Simulation summary

Calculations on CsTlMnBr₄ (space group P2₁/m) with r2SCAN+U+rVV10 yield a DOS effective mass md* of the conduction band of 2.0 m_0, a conduction-band effective DOS at 300 K of 6.8e+19 per cm³, a splitting between the lowest CB and the next like-spin CB of 0.08 eV, a hole effective mass of 1.6 m_0, a hole density-of-states effective mass of 4.0 m_0 and a valence-band effective DOS at 300 K of 2e+20 per cm³.
With r2SCAN+rVV10, we obtain for RbK₂BAs₂ (space group C2/c) a DOS effective mass md* of the conduction band of 0.55 m_0, a conduction-band effective DOS at 300 K of 1e+19 per cm³, an energy difference between the first and second conduction bands of 0.62 eV, a hole effective mass of 1.2 m_0, a hole density-of-states effective mass of 1.2 m_0 and a valence-band effective DOS at 300 K of 3.4e+19 per cm³.
Calculations on Cs₂CaEuSb₂ (space group P-4m2) with r2SCAN+rVV10 yield a DOS effective mass md* of the conduction band of 0.56 m_0, a conduction-band effective DOS at 300 K of 1e+19 per cm³, a splitting between the lowest CB and the next like-spin CB of 0.02 eV and a splitting between the top valence band and the next same-spin band of 0.00 eV.
With r2SCAN+rVV10, we obtain for CH3O7PrS (space group P43) a DOS effective mass md* of the conduction band of 7.7 m_0, a conduction-band effective DOS at 300 K of 5.4e+20 per cm³, an energy difference between the first and second conduction bands of 0.01 eV, a hole effective mass of 4.3 m_0, a hole density-of-states effective mass of 3.9 m_0 and a valence-band effective DOS at 300 K of 1.9e+20 per cm³.
Calculations on Cs2PaS3 (space group C2/m) with r2SCAN+rVV10 yield a DOS effective mass md* of the conduction band of 4.7 m_0, a conduction-band effective DOS at 300 K of 2.6e+20 per cm³, a splitting between the lowest CB and the next like-spin CB of 0.10 eV, a hole density-of-states effective mass of 27 m_0, a valence-band effective DOS at 300 K of 3.5e+21 per cm³ and a splitting between the top valence band and the next same-spin band of 1.95 eV.
With DFT (r2SCAN), we obtain for CdAuO2 (space group P-1) a DOS effective mass md* of the conduction band of 0.79 m_0, a conduction-band effective DOS at 300 K of 1.8e+19 per cm³, an energy difference between the first and second conduction bands of 1.77 eV, a hole effective mass of 1.5 m_0, a hole density-of-states effective mass of 1.7 m_0 and a valence-band effective DOS at 300 K of 5.6e+19 per cm³.
With r2SCAN+rVV10, we obtain for Y7PtBr12 (space group R-3) a DOS effective mass md* of the conduction band of 2.3 m_0, a conduction-band effective DOS at 300 K of 8.7e+19 per cm³, a splitting between the lowest CB and the next like-spin CB of 0.08 eV, an energy of the opposite-spin conduction band minimum above the CBM of 0.03 eV, a hole effective mass of 1.8 m_0 and a hole density-of-states effective mass of 1.1 m_0.
Calculations on NiAu₂F₈ (space group P2₁/c) with r2SCAN+U yield a DOS effective mass md* of the conduction band of 6.4 m_0, a conduction-band effective DOS at 300 K of 4.1e+20 per cm³, a splitting between the lowest CB and the next like-spin CB of 0.00 eV, a hole effective mass of 5.4 m_0, a hole density-of-states effective mass of 5.1 m_0 and a valence-band effective DOS at 300 K of 2.9e+20 per cm³.
With r2SCAN+U, we obtain for Ca2FeAl2HSi4BO16 (space group P-1) a DOS effective mass md* of the conduction band of 5.9 m_0, a conduction-band effective DOS at 300 K of 3.6e+20 per cm³, a splitting between the lowest CB and the next like-spin CB of 0.02 eV, an energy of the opposite-spin conduction band minimum above the CBM of 0.47 eV, a hole density-of-states effective mass of 21 m_0 and a valence-band effective DOS at 300 K of 2.5e+21 per cm³.
Calculations on P4O9 (space group R-3c) with r2SCAN+rVV10 yield a DOS effective mass md* of the conduction band of 9.2 m_0, a conduction-band effective DOS at 300 K of 7e+20 per cm³, an energy difference between the first and second conduction bands of 0.00 eV, a hole effective mass of 3.7 m_0, a hole density-of-states effective mass of 5.4 m_0 and a valence-band effective DOS at 300 K of 3.2e+20 per cm³.
Calculations on Ba₃Sn₂S₇ (space group P2₁/c) with r2SCAN+rVV10 yield a DOS effective mass md* of the conduction band of 2.3 m_0, a conduction-band effective DOS at 300 K of 8.7e+19 per cm³, an energy difference between the first and second conduction bands of 0.00 eV, a hole effective mass of 2.8 m_0, a hole density-of-states effective mass of 3.7 m_0 and a valence-band effective DOS at 300 K of 1.8e+20 per cm³.
Calculations on PbCd₂Ni₂O₆ (space group C2/m) with r2SCAN+U yield a DOS effective mass md* of the conduction band of 0.26 m_0, a conduction-band effective DOS at 300 K of 3.3e+18 per cm³, a splitting between the lowest CB and the next like-spin CB of 2.00 eV, a hole effective mass of 2.8 m_0, a hole density-of-states effective mass of 11 m_0 and a valence-band effective DOS at 300 K of 8.6e+20 per cm³.
Calculations on Eu₂BrClF₂ (space group P4mm) with DFT (r2SCAN) yield a DOS effective mass md* of the conduction band of 0.42 m_0, a conduction-band effective DOS at 300 K of 6.8e+18 per cm³, a splitting between the lowest CB and the next like-spin CB of 0.52 eV, an energy of the opposite-spin conduction band minimum above the CBM of 0.34 eV, a hole density-of-states effective mass of 41 m_0 and a valence-band effective DOS at 300 K of 6.6e+21 per cm³.
Calculations on ScInGeBr₆ (space group P312) with r2SCAN+rVV10 yield a DOS effective mass md* of the conduction band of 12 m_0, a conduction-band effective DOS at 300 K of 9.8e+20 per cm³, an energy difference between the first and second conduction bands of 0.00 eV, a hole effective mass of 1.4 m_0, a hole density-of-states effective mass of 1.7 m_0 and a valence-band effective DOS at 300 K of 5.7e+19 per cm³.
Calculations on Sr₂GeCl₆ (space group P2₁/c) with r2SCAN+rVV10 yield a DOS effective mass md* of the conduction band of 2.7 m_0, a conduction-band effective DOS at 300 K of 1.1e+20 per cm³, an energy difference between the first and second conduction bands of 0.00 eV, a hole effective mass of 4.8 m_0, a hole density-of-states effective mass of 4.8 m_0 and a valence-band effective DOS at 300 K of 2.7e+20 per cm³.
Calculations on C2H5N3S2 (space group P21) with r2SCAN+rVV10 yield a DOS effective mass md* of the conduction band of 7.2 m_0, a conduction-band effective DOS at 300 K of 4.8e+20 per cm³, an energy difference between the first and second conduction bands of 0.00 eV, a hole effective mass of 5.4 m_0, a hole density-of-states effective mass of 5.9 m_0 and a valence-band effective DOS at 300 K of 3.6e+20 per cm³.
Calculations on Na₂Li₂ZrO₄ (space group C2/m) with DFT (r2SCAN) yield a DOS effective mass md* of the conduction band of 0.67 m_0, a conduction-band effective DOS at 300 K of 1.4e+19 per cm³, an energy difference between the first and second conduction bands of 0.41 eV, a hole effective mass of 2.5 m_0, a hole density-of-states effective mass of 4.9 m_0 and a valence-band effective DOS at 300 K of 2.7e+20 per cm³.
Calculations on RbUO₃F (space group P2₁/m) with DFT (r2SCAN) yield a DOS effective mass md* of the conduction band of 33 m_0, a conduction-band effective DOS at 300 K of 4.8e+21 per cm³, an energy difference between the first and second conduction bands of 0.00 eV, a hole effective mass of 7.5 m_0, a hole density-of-states effective mass of 8.5 m_0 and a valence-band effective DOS at 300 K of 6.3e+20 per cm³.
With r2SCAN+U, we obtain for GaCrWO6 (space group P42nm) a DOS effective mass md* of the conduction band of 3.3 m_0, a conduction-band effective DOS at 300 K of 1.5e+20 per cm³, a splitting between the lowest CB and the next like-spin CB of 0.06 eV, a hole effective mass of 6.9 m_0, a hole density-of-states effective mass of 11 m_0 and a valence-band effective DOS at 300 K of 8.8e+20 per cm³.
Calculations on UOI3 (space group C2/m) with r2SCAN+rVV10 yield a DOS effective mass md* of the conduction band of 12 m_0, a conduction-band effective DOS at 300 K of 1.1e+21 per cm³, a splitting between the lowest CB and the next like-spin CB of 0.08 eV, a hole effective mass of 1.4 m_0, a hole density-of-states effective mass of 3.3 m_0 and a valence-band effective DOS at 300 K of 1.5e+20 per cm³.
With DFT (r2SCAN), we obtain for Zn₂InO₂(PO₄) (space group C2/c) a DOS effective mass md* of the conduction band of 0.35 m_0, a conduction-band effective DOS at 300 K of 5.1e+18 per cm³, an energy difference between the first and second conduction bands of 2.50 eV, a hole effective mass of 2.7 m_0, a hole density-of-states effective mass of 5.1 m_0 and a valence-band effective DOS at 300 K of 2.9e+20 per cm³.
Calculations on Li₃Pu₂Br₈ (space group P-1) with r2SCAN+rVV10 yield a DOS effective mass md* of the conduction band of 16 m_0, a conduction-band effective DOS at 300 K of 1.6e+21 per cm³, a splitting between the lowest CB and the next like-spin CB of 0.30 eV, an energy of the opposite-spin conduction band minimum above the CBM of 1.83 eV, a hole density-of-states effective mass of 15 m_0 and a valence-band effective DOS at 300 K of 1.5e+21 per cm³.
Calculations on V₅O₆(BO₃) (space group Cmc2₁) with r2SCAN+U yield a DOS effective mass md* of the conduction band of 12 m_0, a conduction-band effective DOS at 300 K of 1.1e+21 per cm³, a splitting between the lowest CB and the next like-spin CB of 0.00 eV, a hole effective mass of 13 m_0, a hole density-of-states effective mass of 7.7 m_0 and a valence-band effective DOS at 300 K of 5.4e+20 per cm³.
With DFT (r2SCAN), we obtain for Tl2NpTa3O12 (space group R-3m) a DOS effective mass md* of the conduction band of 36 m_0, a conduction-band effective DOS at 300 K of 5.5e+21 per cm³, an energy difference between the first and second conduction bands of 0.53 eV, a hole effective mass of 2.1 m_0, a hole density-of-states effective mass of 3.9 m_0 and a valence-band effective DOS at 300 K of 1.9e+20 per cm³.